Calculated properties

Crystal & Space group & Theory & Result \\
\hline
hexagonal Y3Mg3CuZnAl & P-6 & r²SCAN & C11 99.4 GPa; C12 29.1 GPa; C13 55.3 GPa; C33 71.0 GPa; C44 61.3 GPa \\
rhombohedral Ba2SrZn2Ga2 & R-3m & r2SCAN+rVV10 & C11 52.2 GPa; C12 5.1 GPa; C13 17.8 GPa; C33 15.4 GPa; C44 6.4 GPa; C14 1.2 GPa \\
orthorhombic Mg6Ge2Si & Immm & r²SCAN & C44 49.1 GPa; C55 51.8 GPa; C66 49.1 GPa \\
monoclinic Na5GaGe2 & P21/m & r²SCAN & C46 -1.0 GPa \\